Simulation summary

rev-vdW-DF2 gives the tungsten (110) surface with adsorbed NH (1.14 nm² surface supercell) (remark: the surface itself rearranges; a forced packing, past saturation) a work function at an adsorbate density of 14.9 nm⁻² of 3.01 eV, an average net Bader charge on each adsorbate at 14.9 nm^-2 of -0.93 e, a work function at an adsorbate density of 15.8 nm⁻² of 3.62 eV and an average net Bader charge on each adsorbate at 15.8 nm^-2 of -0.90 e.

r2SCAN meta-GGA gives the H interstitial neighboring an O self-interstitial in β-Ga2O3 (defect charge of -1) a mean Bader charge on 2 Ga atoms at 2.7 Å from the defect centre of 1.99 e, a net atomic charge from Bader analysis for one O atom 2.8 Å from the center of the defect of -1.30 e, a net atomic charge from Bader analysis for one O atom 2.9 Å from the center of the defect of -1.30 e, a net atomic charge from Bader analysis for one O atom 3.3 Å from the center of the defect of -1.31 e and a mean Bader charge on 2 O atoms at 4.4 Å from the defect centre of -1.30 e.

r2SCAN meta-GGA gives an O vacancy near the interface of amorphous SiO2 on amorphous InGaZnO4 (model 2) (4.4 Å into the amorphous InGaZnO4 from interface 2, at a site bonded to 1 Ga + 1 In + 1 Zn, Fermi level at the VBM of amorphous InGaZnO4, against O2 molecules) (remark: one site in one model; not checked against measurements) a formation energy, charge state 0 of 3.61 eV.

RPBE gives B diffusing through the bulk of bcc Mo (remark: the same calculation in r2SCAN missed its lab check) a relative energy of substitutional B, referenced to the most stable B state there of 0.39 eV and a relative energy of interstitial B, referenced to the most stable B state there of 0.00 eV.

LAK on r2SCAN+rVV10 geometries predicts that 2H-stacked WS2 (P63/mmc) in which arsenic substitutes for 1.56% of the sulfur atoms (impurity density 5.7×10²⁰ cm⁻³) (layered bulk, neutral dopants in a periodic supercell, undoped r2SCAN+rVV10 lattice parameters, without SOC) (remark: the same calculation in HSE06 missed its lab check) has a calculated shift in band-gap energy when the undoped host is given as many holes, balanced by a uniform negative background charge of 0.003 eV, an optical effective mass m*_opt of the dopant-free host with as many holes and a uniform neutralizing background of 0.744 m_0 and a bare plasma energy of the undoped host with the same number of holes in jellium of 1.03 eV.

transition-state theory on rev-vdW-DF2//r2SCAN+rVV10 gives iodoethane adsorbed on amorphous Al2O3 with 7.2 OH per nm² (1.11 nm² cell) (remark: not checked against measurements; one patch of a glass that a learned potential made; the slab has a lower form) an Arrhenius activation energy E_a,des for desorption of the intact molecule, T = 250 °C of 0.48 eV, a log10 of the molecular desorption rate constant in s⁻¹ at 150 °C of 10.6, a log10 of the molecular desorption rate constant in s⁻¹ at 250 °C of 11.8, a log10 of the molecular desorption rate constant in s⁻¹ at 350 °C of 12.5 and a log10 of the molecular desorption rate constant in s⁻¹ at 450 °C of 13.0.

scalar-relativistic r2SCAN gives an isolated pair of neutral Si atoms (lowest electronic state found, classical scattering by the repulsive part of the potential, Si striking Si at rest, by laboratory energy) (remark: not checked against measurements) a nuclear stopping cross-section S_n(E) at E = 200 eV of 273 eV Å², a nuclear stopping cross-section S_n(E) at E = 600 eV of 437 eV Å², a nuclear stopping cross-section S_n(E) at E = 2000 eV of 677 eV Å² and a nuclear stopping cross-section S_n(E) at E = 6000 eV of 803 eV Å².

r2SCAN meta-GGA predicts that the Ti_Al-C_i pair in CuAl2 (space group I4/mcm) (theta-phase crystal structure, 96 atomic sites per supercell) has a Ti–C distance in the lowest-energy configuration found of 4.62 angstrom.

HSE06 hybrid DFT gives a N-on-Al antisite defect in wurtzite AlN (space group P6_3mc) (q = -1, S = 1/2, approximate Cs symmetry) an integrated spin density summed over all Al sites of 0.07 electrons and an integrated spin density summed over all N sites of 0.92 electrons.

HSE06-D3//r2SCAN+rVV10 predicts that Mo(NtBu)2(NMe2)2 adsorbed on amorphous SiO2 with 2.1 OSiMe3 and 2.1 OH per nm² (associative (non-dissociative) adsorption at 0.69 nm⁻²) (remark: not checked against measurements; one small patch, and a learned potential made the glass; the surface is metastable, as it has a lower form) has an adsorption energy (negative if bound) of -1.03 eV.

LAK ΔSCF on r2SCAN geometries predicts that an O atom (neighbours Ga at 2.00 Å (which has 4 O), Zn at 2.08 Å (4 O), In at 2.09 Å (4 O), Zn at 2.14 Å (4 O); 3.72 Å from the defect) at interstitial H (charge -1; as H on metal; nearest metals Zn at 1.6 Å, Ga at 1.9 Å, Zn at 2.7 Å, Zn at 3.0 Å and Zn at 3.6 Å) in amorphous InGaZnO4 (remark: not checked against measurements; a learned potential made the glass; usually not the lowest form at this charge; without the cell's charged background, about 0.2 eV higher per unit of positive charge) has an O 1s chemical shift in binding energy, referenced to the average of all O sites in the defect-free film of 0.38 eV.

LAK gives H_i in an amorphous-SiO2 stack bounded by Mo(110) electrodes, with 1.8 more O atoms per nm² (depth in electrode 3.8 Å (from interface 1), sheet density 8.9×10¹³ cm⁻²) (remark: one site in one model; includes a wider rearrangement of the stack; not checked against measurements) an E_f(E_F,electrode) relative to molecular H2 of 0.34 eV.